First-principles data

Formula  Symmetry  Case  Theory  Density of states N(E) averaged over approximately EF ± 0.2 eV [states/eV per atom]
SrIn₂  P6₃/mmc, no. 194  -2% uniaxial deformation along [11̄00]  PW91  0.164